First-principles data

r2SCAN predicts that a neutral Ir-on-Ni antisite (site 3 of 3) in Ni3IrSi4 in No. 6 (relative to the pure elements, supercell of 32 atoms) (remark: doubtful: it includes the strain energy of another functional's geometry) has a formation energy E_f of -0.6 eV.
HSE06@PBE predicts that an ordered Sn0.5Ge0.5O2(010) slab in No. 14 (t_film = 4.7 Å) has a calculated E_gap of 3.5 eV.